formula, symmetry, system, functional, remark, result
amorphous indium zinc oxide with an atomic In:Zn ratio of 1:2, -, "Zn atom (bonded to 4 O; 3.23 Å from the defect) at interstitial H (charge -1; as a hydroxyl; nearest metals Zn at 2.5 Å, Zn at 2.5 Å, In at 2.7 Å, In at 2.9 Å and Zn at 3.0 Å)", HSE06 on r²SCAN geometries, "such values missed their lab check; a learned potential made the glass; it may ionize in a larger cell; metals trap two of the electrons, and in HSE06 such forms are almost never as stable as charge +1; includes a lasting rearrangement of the glass", QCC C_Q for Zn-67 -32.3 MHz
amorphous indium gallium oxide with an atomic In:Ga ratio of 1:1, -, "O atom (bonded to 2 In and 2 Ga at 1.82 to 2.20 Å), defect-free, melt-quenched sample 8", r²SCAN with semicore states, such values missed their lab check; a learned potential made the glass, ¹⁷O quadrupolar coupling constant C_Q -2.12 MHz
interstitial H near the interface of amorphous Al2O3 on SnO(001), -, "0.2 Å into the SnO layer from interface 1, coordination 1 O (q = +1) and 1 Sn (q = -1)", HSE06+D3(BJ), one site in one model; one charge is only metastable; this method missed its lab check; includes rebonding, mass-weighted distortion ΔQ (+1/0) 10.4 amu^½ Å
ordered AlSb0.125As0.875, #216, "Au_{Al}, site 16e of an ordered alloy, neighbours 3×As and 1×Sb, ⟨d⟩ = 2.49 Å, most favourable growth regime, elemental-referenced chemical potentials of -0.37 eV (Au) and -0.54 eV (Al)", r²SCAN with HSE06 band edges, not checked against measurements, defect formation energy at the valence band maximum (q = 0) 2.38 eV; defect formation energy at the valence band maximum (q = -1) 3.07 eV; defect formation energy at the valence band maximum (q = -2) 4.62 eV; defect formation energy with EF halfway between the VBM and CBM 2.24 eV
amorphous HfO2 surface with F at an areal density of 6.7 atoms/nm², -, "As atom (bonded to 3 H, and to Hf of the surface) of intact adsorbed AsH3, 0.84 nm⁻² coverage", r²SCAN+rVV10, "one small patch, and a learned potential made the glass; the surface is metastable, as it has a lower form; a bond of the surface opens", "interatomic distance between bonded As and H atoms 1.50 Å; arsenic–hafnium bond distance to the surface 2.92 Å; height along the surface normal, measured from the adsorbate-free slab's topmost heavy atom 0.1 Å"
C2H6 adsorbed on chlorinated rutile TiO2(110) with 2.6 terminal and 2.6 bridging Cl per nm², -, "undissociated, 0.87 molecules/nm²", RPBE-D3//r²SCAN+rVV10, not checked against measurements; depends on the slab's thickness, adsorption energy E_ads (negative = exothermic) -0.45 eV
interstitial O atom close to the interface between SiO2 and 4H-SiC(11-20), -, "1.7 Å into the 4H-SiC from interface 2, bonded to 3 Si at charge +2, bonded to 1 C + 1 Si at charge -2, Fermi level at the VBM of 4H-SiC, against O2 molecules", DFT-r2SCAN, one site in one model; includes a wider rearrangement of the stack; not checked against measurements, formation energy (q = -1) 0.96 eV; formation energy (q = -2) 3.51 eV
C, #227, "(Va_{C}–Al_{C}) defect complex, spin-1 center with charge -1, near-D3d configuration", r²SCAN on HSE06 geometries, -, total net spin on aluminum atoms 0.04 electrons; total net spin on carbon atoms 1.96 electrons
polar Pca2_1 Hf0.5Zr0.5O2(001) slab between the (110) faces of two molybdenum electrodes shorted together, -, "8-cation-layer film, cation-ordered, strained bcc Mo electrodes matching the film, abrupt single domain, cubic fluorite taken as zero polarization, P pointing from bottom interface to top, one H added between cation planes 3 and 4 from the bottom, 1 per 79 Å², charge-neutral cell, counting starts at the interface P points away from", r²SCAN+rVV10, not checked against measurements, layer-resolved defect-induced band shift vs. EF (cation layer 1) -0.11 eV; layer-resolved defect-induced band shift vs. EF (cation layer 2) -0.25 eV; layer-resolved defect-induced band shift vs. EF (cation layer 3) -0.33 eV; layer-resolved defect-induced band shift vs. EF (cation layer 4) -0.32 eV; layer-resolved defect-induced band shift vs. EF (cation layer 5) -0.24 eV; layer-resolved defect-induced band shift vs. EF (cation layer 6) -0.15 eV
the fourth intermediate in the aqueous cleavage of the Ti-N bond of Ti(NH2)3-NHTi(NH2)3 (a cluster model of a nitrogen-rich nitride of Ti) by HO2⁻ (keeping its O-O bond), -, "3 further explicit waters, etchant at 1 mol/L, a path on which the metal first binds the new group; at this point: with the bond whole and a new group other than water on the metal", B3LYP-D4/C-PCM, -, Ti(central)–N(leaving) bond length 2.205 Å
SiC, #216, "H interstitial at the Si-core 30° Shockley partial dislocation, Burgers vector 1/6⟨112⟩, line along ⟨110⟩, glide plane (111), core structure: glide set, with its core atoms paired along the line, one defect per 12.3 Å of line", HSE06 on r²SCAN geometries, the same calculation in r2SCAN missed its lab check in Si, "dislocation binding energy of the defect with charge +1, positive if attractive 1.42 eV"
bare TiN(100) surface, -, "one impact of a neutral 25 eV Ar atom, polar angle 0°, impact parameter 0.63 Å relative to the outermost N and 1.49 Å relative to Ti 0.2 Å below the top, 0 K, depth referenced to the highest host atom (negative above)", r²SCAN molecular dynamics, "one trajectory, not a mean", projectile KE after 1.2 fs 25.03 eV; projectile KE after 7.1 fs 24.98 eV; projectile KE after 13 fs 24.53 eV; projectile KE after 19.1 fs 21.72 eV; projectile KE after 26 fs 12.65 eV; projectile KE after 32.6 fs 4.39 eV